PBE0-1/3 gives Mg2BeN2 (space group I4/mmm) a calculated smallest direct gap of 4.093 eV.
HSE12 predicts that HgGaBr (space group P3m1, No. 156) (at the lattice parameters of HgGaCl) has a calculated smallest direct gap of 1.847 eV.
revPBE0 gives InAlB2N4 (space group Pm) (-1.5% uniaxial strain along [001]) a calculated smallest direct gap of 4.382 eV.
HSE06 predicts that LiCuP2 (space group C2/m, No. 12) (at the lattice parameters of LiAuP2) has a calculated smallest direct gap of 2.087 eV.
LC-ωPBE predicts that Rb2PdF3Cl (space group Amm2, No. 38) has a calculated smallest direct gap of 9.435 eV.
HSE06 predicts that ordered In0.5Al0.25Ga0.25S (space group C2, No. 5) has a calculated smallest direct gap of 2.137 eV.
LDA gives B2PSb (space group P-4m2, No. 115) ([110], [001] shear strain component = +2.25%) a calculated smallest direct gap of 0.726 eV.
PBEsol predicts that CsNa2RhCl6 (space group R-3, No. 148) has a calculated smallest direct gap of 1.988 eV.